Calculated properties

We ran hybrid DFT (HSE06) on a pair made of a carbon dopant on an oxygen site and an indium dopant on a hafnium site in monoclinic HfO2 (P21/c, #14) (remark: the host may rearrange around C_O–In_Hf(+2)) and found that its ε(3+/2+) − E_v is 2.83 eV, its E_c − ε(3+/2+) is 2.85 eV, its ε(2+/0) − E_v is 3.11 eV and its E_c − ε(2+/0) is 2.57 eV.
We ran hybrid DFT (HSE06) on a vanadium-on-aluminum antisite defect in VAlO4 (I-4, #82) and found that its ε(2+/+) − E_v is 1.30 eV, its E_c − ε(2+/+) is 3.72 eV, its ε(+/0) − E_v is 2.67 eV and its donor ionization energy (+/0) is 2.34 eV.
When a vanadium dopant on an yttrium site in BiYSe3 (P21/m, #11) is calculated with hybrid DFT (HSE06), the acceptor ionization energy (0/-) is 0.95 eV and the E_c − ε(0/-) is 0.97 eV.
When a pair made of a cadmium dopant on a gallium site and the phosphorus vacancy in zinc-blende GaP (F-43m, #216) is calculated with DFT (r2SCAN), the ε(2+/0) − E_v is -0.02 eV, the acceptor ionization energy (0/-) is 1.20 eV and the ε(-/2-) − E_v is 1.41 eV.
We ran hybrid DFT (HSE06) on Sb vacancy in CuNiSbS3 (P212121) (remark: further charges may be stable) and found that its ε(+/-) − E_v is 0.29 eV, its E_c − ε(+/-) is 1.14 eV, its ε(-/2-) − E_v is 1.15 eV, its E_c − ε(-/2-) is 0.27 eV, its ε(2-/3-) − E_v is 1.23 eV and its E_c − ε(2-/3-) is 0.20 eV.
We ran r2SCAN with HSE06 band edges on an oxygen dopant on a fluorine site in Bi4AgF13 (I-4, #82) (2c (0, 0.5, 0.25)) (remark: further charges may be stable) and found that its acceptor ionization energy (0/-) is 1.49 eV and its E_c − ε(0/-) is 4.18 eV.
When a scandium-on-tungsten antisite defect in WScN3 (P21/m, #11) is calculated with hybrid DFT (HSE06) (remark: further charges may be stable), the ε(3+/2+) − E_v is 0.67 eV, the E_c − ε(3+/2+) is 1.91 eV, the ε(2+/+) − E_v is 1.41 eV, the E_c − ε(2+/+) is 1.18 eV, the ε(+/-) − E_v is 1.67 eV and the E_c − ε(+/-) is 0.92 eV.
When the mercury self-interstitial in BeHgSe2 (Pna21, #33) is calculated with r2SCAN with HSE06 band edges, the acceptor ionization energy (0/-) is 1.84 eV and the E_c − ε(0/-) is 0.08 eV.
We ran r2SCAN with HSE06 band edges on the calcium vacancy in Ga2Ca3N4 (C2/c, #15) (Wyck. 4e, frac. coords [0, 0.1, 0.25]) and found that its ε(-/2-) − E_v is 0.41 eV and its E_c − ε(-/2-) is 2.77 eV.
We ran DD-RSH-CAM on a chlorine dopant on an oxygen site in Al2Sr2O5 (Ima2, #46) (8c (0.14, 0.05, 0.49)) and found that its ε(+/0) − E_v is 5.36 eV, its donor ionization energy (+/0) is 0.95 eV, its acceptor ionization energy (0/-) is 5.44 eV and its E_c − ε(0/-) is 0.87 eV.
When the copper vacancy in CuYOSe (P4/nmm, #129) is calculated with hybrid DFT (HSE06), the acceptor ionization energy (0/-) is 0.04 eV and the E_c − ε(0/-) is 2.39 eV.
We ran r2SCAN with HSE06 band edges on a silicon dopant on a boron site in Sr2BN2F (Pnma, #62) and found that its ε(+/0) − E_v is 1.23 eV, its donor ionization energy (+/0) is 2.51 eV, its acceptor ionization energy (0/-) is 1.93 eV and its E_c − ε(0/-) is 1.82 eV.